DFT results

crystal & functional & ΔH$_{f}$ [eV per atom] \\
\hline
perovskite MnEuO$_{3}$ & r2SCANh & -2.7 \\